Calculated properties

trigonal HgZn2SSe2 (P3m1) by DFT (PBEsol) (remark: doubtful: the gap is so narrow that the bands may be crossed or inverted) → calculated smallest direct gap 0.025 eV
InAl3P2Sb2 (P-4m2), on the lattice of InGa3P2Sb2 by r2SCAN meta-GGA → calculated smallest direct gap 1.441 eV
tetragonal CaPbTe2 (P4/mmm) by ωB97X → calculated smallest direct gap 5.120 eV
monoclinic C2BiO3 (C2/m), -0.8% equibiaxial strain in (100) by TPSSh → calculated smallest direct gap 3.454 eV
rhombohedral Ti2Pt2GeSi (R3m) by HSE06 hybrid DFT → calculated smallest direct gap 2.019 eV
orthorhombic Ca2CdS3 (Immm) by vdW-DF3-opt2 → calculated smallest direct gap 0.759 eV
trigonal Pb2CaS3 (P-3m1) by HSE06 hybrid DFT → calculated smallest direct gap 1.708 eV
chalcopyrite MgSiSb2 by HSE06 hybrid DFT → calculated smallest direct gap 1.510 eV